Simulation summary

crystal & case & theory & remark & result \\
\hline
WF$_6$ adsorption complex on clean Ta(110) & adsorbed without dissociation, 0.81/nm² & r2SCAN+rVV10 & at best metastable, as a reacted form is lower in r2SCAN+rVV10 & minimum F-Ta distance between adsorbate F and surface Ta 2.08 Å; maximum change in W–F bond length upon adsorption 0.277 Å \\
wet chemical oxidation of the Ge-Si bond in SiGe (cluster model Ge(SiH$_3$)$_3$-SiH$_3$) by HO$_2$⁻ in water & stepwise oxidative pathway, 1 M etchant, 3 added explicit waters & ωB97M-V/SMD//B3LYP-D4 & this method missed its lab check; the vibrations don't confirm a saddle; a lower path may exist; ωB97M-V's barriers for Ge and SiGe are far above those from measured etch rates & electronic part (gas phase) of the Gibbs activation barrier at 25 °C -87.9 kJ mol⁻¹; implicit-solvent correction to the activation free energy at 25 °C 63.1 kJ mol⁻¹; contribution of the zero-point energy change to the free energy of activation at 25 °C 6.5 kJ mol⁻¹; thermal enthalpy correction to ΔG‡ (excluding ZPE) at 25 °C 0.4 kJ mol⁻¹; activation entropy term −TΔS‡ at 25 °C 51.8 kJ mol⁻¹ \\